Computed values

amorphous SiO2 with 4.1 OH per nm², band of the O-C stretch of CH2 bonded to C and O (mixed with the C-C stretch of CH3 bonded to C; one mode per cell) at the reacting site after the step O-H* + SiMe3(OEt) → O-SiMe2(OEt)* + CH4, 1.5 nm² cell / r2SCAN+rVV10 (remark: one small patch, and a learned potential made the glass; the product may have lower forms) / mean bond distance of the stretching bonds: 1.445 Å / longitudinal Cartesian force constant between the bonded atoms: 16.9 eV/Å² / contrib. of named motion to band: 37 %
Si(111), with one F on each top Si atom, surface F atom (bonded to Al of the adsorbate; level with the adsorbate-free surface's top heavy atom) beside reacted AlMe2Cl (turned into C2H6AlClF (with F from the slab, on Si)), coverage 0.87 per nm² / HSE06 ΔSCF on r2SCAN+rVV10 geometries (remark: its lab check passed, but had no case like this; an idealized termination; other products may be lower) / F 1s core-level binding energy (CLBE, from the surface's pre-adsorption vacuum level, aligned to one measured peak): 690.76 eV
Mg3CdTe4 in P-43m, H on Te's site, an ordered alloy / HSE06 (remark: this method missed its lab check) / most positive stable charge: 1 e / lowest stable charge state: -1 e
antiparallel bilayer of Bi2Se3 midway between AbCaB CbAcB and AbCaB AcBaC stacking, atomic planes listed from the bottom, A/B/C for anions and a/b/c for cations / HSE06-D3(BJ) on r2SCAN+rVV10 geometries (remark: not checked against measurements; sensitive to the layer spacing, which this method didn't relax) / energy relative to AbCaB CbAcB stacking: 42.94 meV per unit cell
single Nb adatom at a close-packed step of Rh(100) / transition-state theory on PBEsol (remark: the same calculation in r2SCAN+rVV10 missed its lab check on barriers; the prefactor is assumed, and may be tenfold off) / single-path rate of adatom descent at the step via atomic exchange at 25 °C: 0.23 s⁻¹ / single-path rate of adatom descent at the step via atomic exchange at 100 °C: 95 s⁻¹ / single-path rate of adatom descent at the step via atomic exchange at 250 °C: 92000 s⁻¹ / single-path rate of adatom descent at the step via atomic exchange at 400 °C: 4.1e+06 s⁻¹
m-hafnium oxide, nitrogen substitutional on oxygen complexed with a tantalum substitutional on hafnium (N_{O}–Ta_{Hf}), O sublattice position coordinated by 3 Hf atoms, mean separation 2.08 Å, total spin magnetization 1 μB (charge state +3), 0 μB (charge state +2), metastable state of the +3 defect / r2SCAN (remark: one charge is never the lowest (negative U); the pair isn't bound at some charges; from an extrapolated curve; such barriers missed their lab check, and real ones can be far lower) / nonradiative electron capture barrier in the Marcus approximation, charge state +3 before capture: 1.72 eV
transition state of the gas-phase ligand exchange W((CH3)3CN)2(N(CH3)2)2 + BH3 → WH((CH3)3CN)2(N(CH3)2) + BH2N(CH3)2, S = 0 pathway, step 2 of 2 / ωB97X-D3(BJ) / r(B–N) for the bond made in the reaction: 1.42 Å / Mayer bond index of the B-N bond that the reaction creates: 1.22
IGZO in P2/m, aluminum substitutional on zinc complexed with a lithium substitutional on zinc (Al_{Zn}–Li_{Zn}), Ga and Zn ordered in rows, charge +1, spin 1/2, about C1 symmetry, nucleus: Zn with 4 O at 1.96 to 2.04 Å, 2.04 Å from the atom with the most spin / PBEsol on HSE06 geometries / ⁶⁷Zn quadrupolar coupling constant CQ: 9.58 MHz / atomic spin population (Voronoi partitioning): 0.011 electrons
gaseous Cr(CO)4(PF3), name: tetracarbonyl(trifluorophosphine)chromium / ωB97M-V//ωB97X-D3(BJ) (remark: a ground state's spin is unsure) / energy change of the cation on relaxation from the neutral geometry: -0.52 eV
surface reaction Al(N(CH3)2)3(ads) + NiCl2(ads) → Al(N(CH3)2)3Cl(ads) + NiCl(ads) on Al-terminated NiAl(100) / optB88-vdW//rev-vdW-DF2 (remark: this method puts whole depositions too far uphill) / reaction energy with each species adsorbed separately: 0.03 eV
single W atom adsorbed on a pseudomorphic Ir bilayer on Ru(0001) / r2SCAN+rVV10 (remark: the program warned about an electronic state; the added element's arrangement is assumed) / d_min(adatom–Ir) at the saddle point of the lowest-energy hopping path: 2.28 Å / height h at the TS of the most favorable hop, above the top atom of the clean surface: 1.72 Å / q_Bader at the saddle point of the easiest hop: 0.87 e / magnitude of the adatom's Hirshfeld magnetic moment (spin only) at the easiest hop's transition state: 0.00 μB
monolayer ZrOI2 (NbOI2 type), geometry optimization started from a polar phase / r2SCAN (remark: not checked against measurements; it has no polar well) / calculated energy gap: 1.32 eV
beta-Ga2O3 in C2/m, Ir on Ga's site, octahedral Ga site, neutral, averaged over directions / HSE06 (partly with r2SCAN force constants) + T-matrix and Boltzmann transport (remark: the same calculation in r2SCAN missed its lab check) / 300 K lattice thermal conductivity at a defect density of 1E17 cm-3: 16.2 W/(m K) / κL at room temperature with 1 × 10¹⁸ defects/cm³: 16.2 W/(m K) / kL (300 K, defect conc. 1e19 cm⁻³): 16.1 W/(m K) / kph (300 K, defect conc. 1e20 cm⁻³): 14.9 W/(m K) / phononic thermal conductivity at room temperature with 1 × 10²¹ defects per cubic centimetre: 9.77 W/(m K)
O vacancy with added S near the interface of orthorhombic Hf0.5Zr0.5O2(100) on amorphous SiO2, offset 0.7 Å from interface no. 1 toward the interior of the orthorhombic Hf0.5Zr0.5O2 / HSE06 (remark: one site in one model; shallow levels aren't counted; the defect moves or rebonds away from this site; includes a wider rearrangement of the stack; a more oxidized form may be more stable) / stable charge state with the Fermi level at the VBM of orthorhombic Hf0.5Zr0.5O2: 6 e / lowest-formation-energy charge state at the CBM of orthorhombic Hf0.5Zr0.5O2: 0.00 e
second transition state in the aqueous oxidation of the Si-Si bond of Si(OH)3-SiF3 (a cluster model of silicon) by peracetic acid, 3 further explicit waters, etchant at 1 mol/L, multistep oxidation; at this point: Si-O forms, Si-Si breaks, O-O breaks and H transfer / B3LYP-D4/C-PCM / Si–Si(leaving group) distance: 2.436 Å / imaginary frequency magnitude: 428 cm⁻¹ / r(Si–O, forming): 2.493 Å / ∠(incoming group···central atom–leaving group): 41 degrees
a-InZnO (In:Zn = 2:1), O atom (bonded to 4 In; 3.65 Å from the defect) at an O vacancy holding one H (charge -1; as H on metal; the missing O was bonded to 3 In and 1 Zn; nearest metals In at 1.9 Å, In at 2.1 Å, In at 2.6 Å, Zn at 2.7 Å and In at 2.9 Å) / HSE06 on r2SCAN geometries (remark: such values missed their lab check; a learned potential made the glass; it may ionize in a larger cell; metals trap two of the electrons, and in HSE06 such forms are almost never as stable as charge +1) / electric quadrupole coupling constant C_Q of the O-17 nucleus: 1.82 MHz
O_i point defect near the interface of a-HfO2 on a-InGa3Zn2O8, in a-HfO2 0.7 Å from interface 1, bound to 1 O at charge +2, to 2 Hf + 2 Zn at charge -2, Fermi energy at the a-InGa3Zn2O8 valence-band edge, against the isolated O2 molecule / HSE06 (remark: one site in one model; not converged with the cell's size; not checked against measurements) / formation energy (q = +2): -2.02 eV
NbSi2 in P6222, Pd migration by the vacancy mechanism, on Nb's site, paired with a vacancy of Nb, rich limits set by the pure elements or spontaneous vacancies, ignoring other compounds / PBEsol on r2SCAN geometries (remark: the same calculation in r2SCAN missed its lab check; an upper bound; diffusion in real samples may be far faster) / Ea for diffusion, equilibrium cv, Nb-rich: 8.44 eV / Ea for diffusion, equilibrium cv, Si-rich: 6.47 eV
bare m-ZrO2(-111) surface, surface Zr atom (bonded to 6 O, and to Cl of the adsorbate; 1.3 Å below the adsorbate-free surface's top heavy atom; one of 2 alike) beside reacted SiH3Cl (split into SiH3 (on O) and Cl (on Zr)), surface coverage 0.75 nm⁻² / r2SCAN on r2SCAN+rVV10 geometries (remark: other products may be lower) / Zr Bader charge (ground state): 2.63 e / net Bader charge of the core-ionized zirconium atom, core-hole charge included: 2.65 e / highest minus lowest initial-state Zr 3d5/2 core-level shift (CLS) among like atoms: 0.20 eV
wurtzite ZnO in P63mc, Pt on Zn's site, charge -1, spin 1/2, about Cs symmetry / HSE06 / combined contribution of all oxygen atoms to the net spin magnetisation: 0.30 electrons / combined contribution of all platinum atoms to the net spin magnetisation: 0.61 electrons / combined contribution of all zinc atoms to the net spin magnetisation: 0.09 electrons
gold in Fm-3m, iron diffusing by the vacancy mechanism, on the Au sublattice, in a pair with one Au vacancy / RPBE on r2SCAN geometries (remark: not checked against measurements) / barrier to long-range 3D migration: 0.72 eV / highest saddle-point energy for solute jumps, relative to the most stable solute–vacancy pair: 0.72 eV / solute–vacancy binding enthalpy at 0 K (positive when the pair is bound): 0.02 eV
clean Mo(110) surface, C atom (bonded to H, 2 C and Mg, and to Mo of the surface; one of 2 alike) of intact adsorbed MgCp2, surface coverage 0.89 nm⁻² / PBEsol ΔSCF on r2SCAN+rVV10 geometries (remark: its lab check passed, but had no case like this; partly dissociated, with a bond stretched by over 18%) / C 1s BE (vs. EF, one-point calibration to experiment): 284.42 eV
amorphous In-Ga-Zn oxide (In:Ga:Zn = 2:3:1), Ga atom (bonded to 4 O and 1 H; to 5 O without the defect; 1.85 Å from the defect) at an O vacancy holding two H (charge 0; as two H on metals; the missing O was bonded to 1 In and 2 Ga; nearest metals In at 1.9 Å, Ga at 2.0 Å, Ga at 2.5 Å, Ga at 3.2 Å and Ga at 3.6 Å) / r2SCAN (remark: not checked against measurements; a learned potential made the glass; includes a lasting rearrangement of the glass; with the core hole its sign may differ) / initial-state chemical shift of the Ga 1s binding energy from its mean in the defect-free film: 0.24 eV / initial-state Ga 1s core-level binding energy shift relative to the same atom in the defect-free structure: -0.02 eV
amorphous In-Zn oxide (In:Zn = 1:3), Zn atom (bonded to 4 O; 3.37 Å from the defect) at interstitial H (charge +1; as a hydroxyl; nearest metals Zn at 2.4 Å, In at 2.5 Å, Zn at 2.5 Å, In at 2.6 Å and Zn at 3.0 Å) / r2SCAN (remark: such values missed their lab check; a learned potential made the glass) / ⁶⁷Zn quadrupolar coupling constant C_Q: -10.6 MHz / asymmetry ηQ of the quadrupole coupling tensor: 0.53
cubic boron arsenide in F-43m, diffusion of interstitial zirconium, path: the lowest for long-range travel, charge 0 / r2SCAN (remark: a doubtful electronic state; not checked against measurements) / migration barrier at a hydrostatic volumetric strain of -1.5%: 2.323 eV / migration barrier at a hydrostatic volumetric strain of +1.5%: 2.108 eV / migration energy at -2% biaxial strain in the (001) plane for the most favorable orientation: 2.200 eV / migration energy at +2% biaxial strain in the (001) plane for the most favorable orientation: 1.817 eV
reaction Si2H6* + Cl* → SiH3SiH2* + HCl* on Ni-terminated δ-Ni2Si(100) (axes b < a < c) precovered with 5.7 Cl per nm², in-plane cell area 1.05 nm² / harmonic transition-state theory on r2SCAN+rVV10//rev-vdW-DF2 (remark: the same calculation in rev-vdW-DF2 missed its lab check on clean surfaces' barriers; the layer rearranges into a higher form than its reference, and a lower one may exist; it may split as it lands) / common logarithm of the rate constant of the forward reaction in s⁻¹ per site, at 200 °C and unit coverages: -4.4 / common logarithm of the rate constant of the forward reaction in s⁻¹ per site, at 300 °C and unit coverages: -1.3 / common logarithm of the rate constant of the forward reaction in s⁻¹ per site, at 400 °C and unit coverages: 0.9
hexagonal gallium nitride, cadmium substitutional on gallium complexed with a sulfur substitutional on nitrogen (Cd_{Ga}–S_{N}), lowest-energy configuration for each charge state / HSE06 (remark: not checked against measurements) / ΔE^f (q = +1, EF = Ev, hydrostatic, ΔV/V0 = -1.5%): 382 meV / ΔE^f (q = +1, EF = Ev, hydrostatic, ΔV/V0 = +1.5%): -373 meV / change in defect formation energy at -2% biaxial strain in the (001) plane for charge state +1, with the Fermi level at the VBM: 716 meV / formation energy at -1% strain under [100] uniaxial stress relative to the unstrained crystal, charge state +1, energetically most favourable orientation, Fermi level at the valence band maximum: 130 meV / formation energy at +1% strain under [100] uniaxial stress relative to the unstrained crystal, charge state +1, energetically most favourable orientation, Fermi level at the valence band maximum: -111 meV
2H-WSe2 in P63/mmc, Cl on Se's site next to interstitial H, 2H polytype, at the measured lattice, charge -1, Cs symmetry, local vibrational mode: the highest of 3 / PBEsol / harm. freq.: 1394 cm⁻¹
one Ni atom replacing an Ti atom in the topmost plane of the C54-TiSi2(131) surface terminated by both Si and Ti, axes chosen so that a < b < c / r2SCAN+rVV10 on rescaled rev-vdW-DF2 geometries (remark: the same calculation in rev-vdW-DF2 missed its lab check on pure metals) / formation energy of substitutional Ni with respect to elemental solid Ti and ferromagnetic bulk Ni: 0.12 eV / E_segr from a like site at 4.6 Å depth to this site (negative if exothermic): -1.82 eV
reaction intermediate of HF attack, with H3O⁺, on the Al-O bond of the Al2O3 model cluster AlF2(H2O)-OAl(OH)2(H2O) in water, 3 further explicit waters, etchant at 1 mol/L, its parts already together, a path on which the metal first binds the new group; at this point: with the bond whole and a new group other than water on the metal / ωB97M-V/SMD//B3LYP-D4 / Wiberg bond index of the Al–O bond to the leaving group: 0.39 / intrinsic atomic orbital partial charge on the central aluminum atom: 1.52 e
cubic cadmium telluride, phosphorus substitutional on tellurium complexed with a phosphorus substitutional on tellurium (P_{Te}–P_{Te}), charge +2, C1 symmetry, atom: the other of the defect's two P, with 1 P, 2 Cd and 1 Te as neighbours / r2SCAN / ωE (stiffest axis, all other atoms clamped): 337 cm⁻¹ / second-highest vibrational wavenumber from the single-atom partial Hessian (all other atoms frozen): 278 cm⁻¹ / lowest principal Einstein frequency of the atom with the rest of the lattice held fixed: 232 cm⁻¹
OH-terminated α-Al2O3(0001) with 15.3 bridging OH nm⁻², band of the O-H stretch of hydrogen-bonded OH bonded to two Al (the 2nd highest in wavenumber of 4 such; one mode per cell) at the reacting site after the step O-H* + (O)2HfCl2* → (O)3HfCl* + HCl (earlier: HfCl4 binds at O-H and loses Cl as HCl, then the grafted group loses Cl as HCl to another O-H), in-plane cell area of 1.4 nm² / rev-vdW-DF2 (remark: such values missed their lab check in r2SCAN+rVV10; the product may have lower forms) / harm. freq.: 3623 cm⁻¹